Calculated properties

monoclinic Ga2O3, Ca_Ga-H_i associate, charge 0, at a 6-fold site of Ga, C1 symmetry, local vibrational mode: the 3rd highest of 3, a bend or wag of H across its bond to O; r2SCAN; isotope shift of the harmonic wavenumber (¹⁸O in place of ¹⁶O at an O 1.00 Å from the defect's H): -2.6 cm-1
monoclinic HfO2, H_i-N_i associate, charge +2, C1 symmetry, local vibrational mode: the 2nd highest of 4, a bend or wag of H across its bond to N; r2SCAN (remark: the structure may be metastable in r2SCAN); isotope shift of the harmonic wavenumber (¹⁸O in place of ¹⁶O at an O 1.43 Å from the defect's N): -2.7 cm-1
wurtzite ZnO, Cu_Zn-H_i associate, charge 0, Cs symmetry, local vibrational mode: the highest of 4, mainly a stretch of O-H; r2SCAN; isotope shift of the harmonic wavenumber (D in place of the defect's H): -894.6 cm-1; harmonic H/D wavenumber ratio (D in place of the defect's H): 1.374; isotope shift of the harmonic wavenumber (¹⁸O in place of ¹⁶O at an O 0.99 Å from the defect's H): -10.7 cm-1
diamond cubic Si, H_i-N_i associate, charge 0, C1 symmetry, local vibrational mode: the 3rd highest of 4; r2SCAN (remark: the structure may be metastable in r2SCAN); isotope shift of the harmonic wavenumber (¹⁵N in place of ¹⁴N at the defect's N): -25.7 cm-1
4H-SiC, Si_C-F_i associate, 4H polytype, charge +1, Cs symmetry, local vibrational mode: the highest of 2, in a phonon gap; r2SCAN (remark: its lab check passed, but had no case like this); isotope shift of the harmonic wavenumber (³⁰Si in place of ²⁸Si at the defect's Si): -5.9 cm-1
α-GaN, O_N-H_i associate, charge 0, Cs symmetry, local vibrational mode: the 2nd highest of 4; r2SCAN; isotope shift of the harmonic wavenumber (D in place of the defect's H): -351.1 cm-1; harmonic H/D wavenumber ratio (D in place of the defect's H): 1.373; isotope shift of the harmonic wavenumber (¹⁸O in place of ¹⁶O at the defect's O): -2.3 cm-1
InGaZnO4 [P2/m, monoclinic], Si_Ga-Si_Ga associate, Ga and Zn ordered in rows, charge +2, Ci but nearly C2h symmetry, local vibrational mode: the 5th highest of 8; r2SCAN (remark: its lab check passed, but had no case like this); isotope shift of the harmonic wavenumber (³⁰Si in place of ²⁸Si at both of the defect's Si): -9.0 cm-1
zinc-blende SiGe [F-43m], interstitial H next to interstitial O, an ordered alloy, charge -1, Cs symmetry, local vibrational mode: the 5th highest of 8, mainly a stretch of Ge-O; r2SCAN; isotope shift of the harmonic wavenumber (¹⁸O in place of ¹⁶O at the defect's O): -19.9 cm-1
β-Si3N4, B_Si-Va_N associate, charge +2, Cs symmetry, local vibrational mode: the only one, mainly a stretch of N-B; r2SCAN (remark: may lie within the host's longitudinal optical band); isotope shift of the harmonic wavenumber (¹⁰B in place of ¹¹B at the defect's B): 28.7 cm-1; isotope shift of the harmonic wavenumber (¹⁵N in place of ¹⁴N at an N 1.47 Å from the defect's B): -8.5 cm-1
α-quartz SiO2 [P3221, trigonal], point defect B_i, charge +1, C1 symmetry, local vibrational mode: the 2nd highest of 3; r2SCAN (remark: its lab check passed, but had no case like this; the structure may be metastable in r2SCAN); isotope shift of the harmonic wavenumber (¹⁰B in place of ¹¹B at the defect's B): 16.9 cm-1
α-Al2O3 [R-3c], C on Al's site next to C on O's site, charge +3, C1 symmetry, local vibrational mode: the 3rd highest of 4, shared by the defect's C and C; r2SCAN (remark: its lab check passed, but had no case like this; the structure may be metastable in r2SCAN); isotope shift of the harmonic wavenumber (¹³C in place of ¹²C at both of the defect's C): -23.0 cm-1
diamond-cubic Ge [Fd-3m, cubic], Si_Ge-H_i associate, at the measured lattice, charge +1, C3v symmetry, local vibrational mode: the 2nd highest of 4, 2-fold degenerate; r2SCAN; isotope shift of the harmonic wavenumber (D in place of the defect's H): -2.5 cm-1; harmonic H/D wavenumber ratio (D in place of the defect's H): 1.006; isotope shift of the harmonic wavenumber (³⁰Si in place of ²⁸Si at the defect's Si): -10.0 cm-1
monoclinic ZrO2, Ti_Zr-O_i associate, charge +2, C1 symmetry, local vibrational mode: the only one; r2SCAN (remark: its lab check passed, but had no case like this); isotope shift of the harmonic wavenumber (¹⁸O in place of ¹⁶O at the defect's O): -23.5 cm-1
ordered Hf0.5Zr0.5O2 [Pc, monoclinic], Sc_Hf-H_i associate, polar orthorhombic phase, Hf and Zr in alternate (001) planes, charge 0, C1 symmetry, local vibrational mode: the 2nd highest of 3, a bend or wag of H across its bond to O; r2SCAN; isotope shift of the harmonic wavenumber (¹⁸O in place of ¹⁶O at an O 0.97 Å from the defect's H): -1.8 cm-1